Simulation summary

tetragonal AmTh4O10 in I4/mmm, #139 by DFT (r2SCAN) -> ε_2^inter(0.5 eV) 3.7, ε_2^inter(0.75 eV) 0.02, ε_2^inter(1 eV) 0.34, ε_2^inter(1.25 eV) 0.69, ε_2^inter(1.5 eV) 0.71, ε_2^inter(2 eV) 0.33
Sc5Ir4Sn in P4/mmm by DFT (r2SCAN) -> ε_2^inter(3 eV) 11, ε_2^inter(5 eV) 16
monoclinic Ga8Zn2Cu3 in P2/m, #10 by DFT (r2SCAN) -> ε_2^inter(3 eV) 11, ε_2^inter(5 eV) 4.5
Ta2Fe3Ge in P63/mmc by DFT (r2SCAN) -> ε_2^inter(0.5 eV) 71, ε_2^inter(0.75 eV) 58, ε_2^inter(1 eV) 54, ε_2^inter(1.25 eV) 39, ε_2^inter(1.5 eV) 30, ε_2^inter(2 eV) 22
rhombohedral Pt3Y4 in R-3, #148 by DFT (r2SCAN) -> ε_2^inter(0.5 eV) 70, ε_2^inter(0.75 eV) 54, ε_2^inter(1 eV) 45, ε_2^inter(1.25 eV) 33, ε_2^inter(1.5 eV) 25, ε_2^inter(2 eV) 15
rhombohedral Sn2Ti5C3 in R-3m, #166 by DFT (r2SCAN) -> ε_2^inter(3 eV) 14, ε_2^inter(5 eV) 10
cubic AlV6Sb in Pm-3, #200 by DFT (r2SCAN) -> ε_2^inter(0.5 eV) 78, ε_2^inter(0.75 eV) 60, ε_2^inter(1 eV) 49, ε_2^inter(1.25 eV) 37, ε_2^inter(1.5 eV) 31, ε_2^inter(2 eV) 30
tetragonal Ni5TiP in P4/mmm, #123 by DFT (r2SCAN) -> ε_2^inter(3 eV) 16, ε_2^inter(5 eV) 7.6